First-principles data

| crystal | symmetry | system | theory | remark | result |
|---|---|---|---|---|---|
| Sc<sub>2</sub>O<sub>3</sub> with an amorphous structure | - | reaction Sc-O + H2O → Sc-OH + H-O of one molecule with one Sc-O bond, one representative scissile bond (2.31 Å), attacked Sc centre bound to 7 O, leaving-group O bound to 4 Sc at 90°, 100° and 132° to the scissile bond | rev-vdW-DF2 on r2SCAN+rVV10 geometries | not checked against measurements; a learned potential made the glass; other bonds change too; the search is unsure in glasses with a metal | energy of the molecule beside the bond before it reacts (relative to the free gas and the empty glass) 1.01 eV |
| P42/nmc-phase HfO<sub>2</sub> whose cation sites are 3.12% Ca and whose O sites are 1.56% vacant, the vacancies compensating the dopant | - | epitaxially strained to the (001) plane of the polar phase at -2% biaxial strain, in its own lowest-energy orientation, single Hf<sub>31</sub>CaO<sub>63</sub> SQS | r2SCAN+rVV10 | not checked against measurements | mean optical permittivity 4.74 |
| IGZO | P2/m | V<sub>In</sub>-W<sub>In</sub> pair, Ga and Zn ordered in rows, charge +2, spin 1, on the In site with 6 O at a mean 2.19 Å and the In site with 6 O at a mean 2.19 Å, about C2 symmetry, nucleus: W with 6 O at 1.80 to 2.07 Å, part of the defect, 5.2 Å from the atom with the most spin | r2SCAN on HSE06 geometries | - | net spin on the atom (in its Voronoi cell) -0.001 electrons |
| isolated slab of 12 cation layers cleaved from bulk α-Al<sub>2</sub>O<sub>3</sub> (corundum, R-3c) along the (10-10) plane | - | indexed in a 4.8 × 4.8 × 13.0 Å basis, double-sided H<sub>2</sub>O adsorption, 9 per side per 62 Å² cell | PBEsol on r2SCAN+rVV10 geometries | the same calculation in r2SCAN+rVV10 missed its lab check | surface energy (mean of both faces, relative to the crystal and free H2O at 0 K) -0.9 J/m2; energy change from the bare film (per H2O taken up, negative if favorable) -1.372 eV |